Q: What does transition-state theory on optB88-vdW//r2SCAN+rVV10 give for the reaction [C7H17NO2Si]H* + Ru(EtCp)2 → [C7H17NO2Si]Ru(EtCp)* + EtCpH (Ru(EtCp)2 = bis(ethylcyclopentadienyl)ruthenium) at a full inhibitor layer of (3-aminopropyl)triethoxysilane (bound by APTES + H* → SiC7H18NO2* + C2H6O; 1.4 per nm²) on amorphous SiO2 with 4.1 OH per nm² (1.45 nm² cell, gas at 10 Pa) (remark: not checked against measurements; an unconfirmed saddle; one patch of a glass that a learned potential made; the slab has a lower form; with estimated vibrations)?
A: The Arrhenius activation energy referenced to the adsorbed state at 250 °C is 2.40 eV, the lg(k_rev/s⁻¹), T = 250 °C is 9.9 and the log10 γ (γ = reaction probability per collision) at 250 °C is -20.9.

Task: estimate the transition-state theory on optB88-vdW//r2SCAN+rVV10 result for the reaction Hf(NMe2)4 → HfC8H24N4(H)* (in which the surface's O-H bond parts, with what it took from the surface in brackets; Hf(NMe2)4 = tetrakis(dimethylamido)hafnium) at a full inhibitor layer of 1-octanethiol (bound by OctSH + OH* → C8H17S* + H2O; 4.2 per nm²), less one molecule per cell, on amorphous HfO2 with 6.7 OH per nm² (1.19 nm² cell, gas at 10 Pa) (remark: not checked against measurements; from a constrained structure, not a true saddle; one patch of a glass that a learned potential made; the top may be a constrained point on the way into the layer; with estimated vibrations).
Answer: Arrhenius activation energy referenced to the adsorbed state at 250 °C 0.71 eV, log10 of the first-order rate constant for reaction of the adsorbed species, in s⁻¹, at 250 °C 3.0, lg(k_rev/s⁻¹), T = 250 °C 1.7 and log10 of the forward rate per site in s⁻¹ at 250 °C, ignoring the reverse reaction -2.8

Q: What does transition-state theory on rev-vdW-DF2//r2SCAN+rVV10 give for the reaction Mo(CO)6 → Mo(CO)5* + CO* at a full inhibitor layer of (dimethylamino)dimethyl(octyl)silane (bound by SiMe2(nOct)(NMe2) → SiC12H28N* + ½ H2; 1.1 per nm²) on bare TiN(100) surface (1.78 nm² periodic slab, gas held at 10 Pa) (remark: not checked against measurements; from a constrained structure, not a true saddle; with estimated vibrations)?
A: The Arrhenius activation energy referenced to the adsorbed state at 250 °C is 0.29 eV, the log10 of the first-order rate constant for reaction of the adsorbed species, in s⁻¹, at 250 °C is 10.3 and the log10 of the forward rate per site in s⁻¹ at 250 °C, ignoring the reverse reaction is 2.5.

Q: What does transition-state theory on r2SCAN+rVV10 give for the reaction MoO2Cl2 → MoOCl2* + O* at a full inhibitor layer of aniline (bound by aniline → C6H6N* + ½ H2; 3.5 per nm²) on W(110), with half a layer of O in threefold hollows (2×1) (1.70 nm² cell, gas at 10 Pa) (remark: not checked against measurements; from a constrained structure, not a true saddle; the top may be a constrained point on the way into the layer; with estimated vibrations)?
A: The Arrhenius activation energy referenced to the adsorbed state at 400 °C is 0.63 eV, the log10 A (s⁻¹), reaction from the adsorbed state, 400 °C is 11.8, the log10 of the first-order rate constant for reaction of the adsorbed species, in s⁻¹, at 400 °C is 7.0, the lg(k_rev/s⁻¹), T = 400 °C is 6.9 and the log10 of the forward rate per site in s⁻¹ at 400 °C, ignoring the reverse reaction is -3.2.

Task: estimate the transition-state theory on r2SCAN+rVV10 result for the reaction Hf(NMe2)4 → C8H23HfN4* + H* (by C-H scission; Hf(NMe2)4 = tetrakis(dimethylamido)hafnium) on bare Ru(10-10) (0.92 nm² cell, gas at 10 Pa) (remark: this method missed its lab check on sticking probabilities; crowded by its periodic images; its electronic state is in doubt; r2SCAN+rVV10's magnetism here may be an artefact).
Answer: Arrhenius activation energy referenced to the adsorbed state at 250 °C 0.20 eV, log10 A (s⁻¹), reaction from the adsorbed state, 250 °C 12.9, log10 of the first-order rate constant for reaction of the adsorbed species, in s⁻¹, at 250 °C 11.1, lg(k_rev/s⁻¹), T = 250 °C 5.6 and log10 γ (γ = reaction probability per collision) at 250 °C 0.0